{"formula": "interstitial K in a-Si:H with 10 at.% H", "case": "EF at midgap", "xc": "DD-PBE0 on r2SCAN geometries", "remark": "not checked against measurements; a learned potential made the glass", "most stable charge state [e]": 1}
{"formula": "monoclinic HfO2", "case": "nearest-neighbor Sn(Hf)–H(i) pair, charge -1, C1 symmetry, local vibrational mode: the 3rd highest of 3", "xc": "PBEsol at r2SCAN's lattice", "harmonic wavenumber [cm-1]": 923}
{"formula": "wurtzite-structure Al0.67Sc0.33N with 8.33% of its cation sites occupied by Ga", "case": "(0001) growth plane, -1% biaxial strain, disorder represented by a single quasi-random Al28Sc16Ga4N48 supercell", "xc": "r2SCAN+rVV10", "remark": "this method missed its lab check", "electromechanical coupling kt² [%]": 14.4}
{"formula": "reaction of adsorbed NH3 with adsorbed I to form adsorbed NH2 and adsorbed HI on the Si-terminated (10-12) facet of NbSi2", "xc": "harmonic transition-state theory on r2SCAN+rVV10//rev-vdW-DF2", "remark": "the same calculation in rev-vdW-DF2 missed its lab check on barriers", "log10 of the forward rate constant in s⁻¹ (200 °C, per site at unit coverages)": -0.2, "log10 of the forward rate constant in s⁻¹ (300 °C, per site at unit coverages)": 2.0, "log10 of the forward rate constant in s⁻¹ (400 °C, per site at unit coverages)": 3.6, "log10 of the backward rate constant in s⁻¹ (300 °C, per site at unit coverages)": 9.5}
{"formula": "Sb-substituted β-Ga2O3 (C2/m, Sb on Ga sites, Sb/(Sb+Ga) = 8.33 at.%, 3.2×10²¹ cm⁻³)", "case": "neutral dopants periodically arranged on Cs sites with 6-fold oxygen coordination, undoped lattice constants from r2SCAN, SOC omitted", "xc": "r2SCAN meta-GGA", "remark": "not checked against measurements; the conduction band edge is ill-defined", "shift on doping of the lowest level into which the conduction band edge splits [eV]": -1.384, "spectral weight of the lowest level into which the conduction band edge splits [%]": 55, "shift on doping of the second-lowest level into which the conduction band edge splits [eV]": 1.006, "spectral weight of the second-lowest level into which the conduction band edge splits [%]": 41}
{"formula": "diamond-structure Ge (Fd-3m) in which As replaces 1.85% of the atoms (N_As = 8.1×10²⁰ cm⁻³)", "case": "periodically repeated neutral dopants, lattice constants fixed at the undoped r2SCAN values, no SOC, L-point conduction band edge", "xc": "HSE06 on r2SCAN geometries", "remark": "this method missed its lab check; the Fermi level is uncertain; the sampled k-points may miss some valleys", "Fermi level above the valence band edge [eV]": 1.134, "rise of the absorption edge [eV]": 0.457}
{"formula": "gaseous Al2(NiPr2)2H4 in the saturated vapor over solid Al2(NiPr2)2H4", "case": "molecular solid, space group: C2/c, formula units per primitive cell: 2", "xc": "r2SCAN+rVV10//rev-vdW-DF2", "remark": "the same calculation in rev-vdW-DF2 missed its lab check on differences between like compounds; melting and decomposition are ignored; a very soft mode may overstate the entropy and pressure", "mole fraction (at the temperature where the vapor pressure is 1 Torr)": 1}
{"formula": "water-induced Si–O bond scission in the SiGe-oxide model cluster Si(OH)3-OGe(OH)3 in aqueous media", "case": "alternative associative route rather than the lowest found, in neat water with 3 additional explicit waters", "xc": "LC-ωPBE-D3(BJ)/SMD//B3LYP-D4", "remark": "this method missed its lab check", "Gibbs energy barrier at 25 °C (largest rise from the reactants or any minimum reached first) [kJ/mol]": 78.7}
{"formula": "Si(100)-(2×1), with one OH and one H on each dimer, and every OH on the same side of the row", "case": "etch step (*Si)2(*SiH)Si(OH) + HBr(g) → (*Si)(*SiH)SiBr(OH) + *SiH (HBr breaking the Si-Si back bond), 1.18 nm² cell", "xc": "rev-vdW-DF2//r2SCAN+rVV10", "remark": "not checked against measurements", "adsorption energy before reaction (negative if bound) [eV]": -0.48, "reaction energy (from the separated reactants to the product) [eV]": -0.56}
{"formula": "monoclinic As2Se3", "sg": "C2/m, no. 12", "case": "point defect Cu(As), Wyckoff letter i, multiplicity 4, bonded to 6 Se, mean bond length 2.68 Å", "xc": "r2SCAN+rVV10", "distance from the Cu atom to its nearest neighbour, Se (charge -4) [Å]": 2.37, "displacement of the Cu atom from the lattice site (charge -4) [Å]": 0.72}
{"formula": "MeSO3H adsorbed on bare Ru(0001)", "case": "coverage 0.99 per nm², reacted: split into CH3SO2 (on Ru) and OH (on Ru), 1 S-O bond opened", "xc": "rev-vdW-DF2", "remark": "the same calculation in r2SCAN+rVV10 missed its lab check; other products may be lower", "reactive adsorption energy from the gas (negative if exothermic) [eV]": -2.93}
{"formula": "second transition state in the aqueous cleavage of the Ge-O bond of Ge(OH)2F-OSiH3 (a cluster model of SiGe's oxide) by F⁻", "case": "3 further explicit waters, etchant at 1 mol/L, associative path; at this point: Ge-O forms", "xc": "B3LYP-D4/C-PCM", "Ge-O distance (bond to the leaving group) [Å]": 1.809, "magnitude of the imaginary frequency [cm-1]": 88, "Ge-O distance (forming bond) [Å]": 2.715, "angle between the forming bond and the bond to the leaving group [degrees]": 180}
{"formula": "*MoOF → *MoF + *O over Mo(321)", "xc": "RPBE//rev-vdW-DF2", "remark": "this method puts whole depositions too far uphill", "reaction energy (each species adsorbed separately) [eV]": -0.25}
{"formula": "NH2/NH-terminated β-Si3N4(0001) (6.0 NH2 nm⁻², 6.0 NH nm⁻²)", "case": "reaction Ru(dmbd)(CO)3 → Ru(dmbd)(CO)2* + CO (neutral ligand's displacement; dmbd = 2,3-dimethylbutadiene), A = 1.50 nm² per surface cell", "xc": "RPBE//r2SCAN+rVV10", "remark": "not checked against measurements", "activation barrier (from the adsorbed state) [eV]": 1.99, "transition-state energy (relative to the separated reactants) [eV]": 2.29, "reverse barrier (from an intermediate) [eV]": 1.06, "overall barrier (largest rise from any state to a later one, desorption included) [eV]": 2.29}
{"formula": "reaction SbI3(g) → SbI2(g) + I(g)", "xc": "ωB97M-V//ωB97X-D3(BJ)", "remark": "not checked against measurements", "bond dissociation energy at 0 K [eV]": 1.92}
{"formula": "α-cristobalite SiO2(101) surface with a coverage of 4.9 F/nm²", "case": "etch step (*O)3SiF + COF2(g) → (*O)2SiF2 + *OCOF (COF2 breaking the Si-O back bond), simulation cell of 1.63 nm²", "xc": "transition-state theory on HSE06-D3(BJ)//r2SCAN+rVV10 with a ωB97M-V cluster correction", "remark": "r2SCAN+rVV10 missed its lab check on barriers", "log10 of the rate of crossing the barrier in s⁻¹ (from the gas at 1 Torr, per free site, 25 °C)": -31.1, "log10 of the rate of crossing the barrier in s⁻¹ (from the gas at 1 Torr, per free site, 250 °C)": -17.4, "log10 of the rate of crossing the barrier in s⁻¹ (from the gas at 1 Torr, per free site, 600 °C)": -9.9, "log10 of the rate constant of crossing the barrier in s⁻¹ (from the adsorbed state, 25 °C)": -24.2, "log10 of the rate constant of crossing the barrier in s⁻¹ (from the adsorbed state, 250 °C)": -9.3, "log10 of the rate constant of crossing the barrier in s⁻¹ (from the adsorbed state, 600 °C)": -1.3}